{"formula": "C15 RbBi2", "case": "Cs substitutional on Rb (Cs_Rb), 1 in 8", "xc": "DFT-PBE", "substitution energy [eV]": 0.00}
{"formula": "SiAl7", "sg": "P4/mmm", "case": "Hg substitutional on Si (Hg_Si), 1 in 8", "xc": "DFT-r2SCAN", "substitution energy [eV]": 0.29}
{"formula": "Fe3Sn", "sg": "Fm-3m", "case": "Pb substituting for Sn, 1 in 8", "xc": "PET-OMat-S (machine-learned potential)", "substitution energy [eV]": 1.44}
{"formula": "Li2AgP (lithium silver phosphide)", "sg": "P63/mmc", "case": "Zn substitutional on Ag (Zn_Ag), 1 in 6", "xc": "SevenNet-0 (machine-learned potential)", "substitution energy [eV]": -0.17}
{"formula": "WMoSSe3", "sg": "P3m1", "case": "As substituting for Se (site 3 of 3), under -2% of biaxial strain in the (0001) plane, 1 in 12", "xc": "r2SCAN+rVV10", "remark": "doubtful: it includes the strain energy of another functional's geometry", "substitution energy [eV]": 1.68}
{"formula": "zinc-blende ZnSe", "sg": "F-43m", "case": "Au substitutional on Zn (Au_Zn), 1 in 16", "xc": "DFT (LDA)", "remark": "doubtful: it includes the strain energy of another functional's geometry", "substitution energy [eV]": 2.67}
{"formula": "Sn3Ge2Si", "sg": "P3m1", "case": "N substitutional on Si (N_Si), 1 in 4", "xc": "PET-OMat-S (machine-learned potential)", "substitution energy [eV]": 1.37}
{"formula": "orthorhombic calcium hydride", "case": "Bi substitutional on Ca (Bi_Ca), 1 in 8", "xc": "PET-OMat-S (machine-learned potential)", "substitution energy [eV]": 4.36}
{"formula": "InAl2N3", "sg": "P3m1", "case": "Si substituting for Al (site 2 of 4), 1 in 12", "xc": "DFT-PBEsol", "substitution energy [eV]": 1.40}
{"formula": "3C-silver", "case": "substitutional Si impurity (Si_Ag), 1 in 27", "xc": "WC", "remark": "doubtful: it includes the strain energy of another functional's geometry", "substitution energy [eV]": 0.34}
{"formula": "cadmium sulfide", "sg": "P63mc", "case": "Cl substitutional on S (Cl_S) (site 2 of 4), 1 in 24", "xc": "DFT-r2SCAN", "remark": "doubtful: it includes the strain energy of another functional's geometry", "substitution energy [eV]": 0.66}
{"formula": "W-Mo compound W2Mo5", "sg": "C2/m", "case": "Cr substitutional on Mo (Cr_Mo) (site 3 of 3), 1 in 20", "xc": "PET-OMat-S (machine-learned potential)", "substitution energy [eV]": 0.37}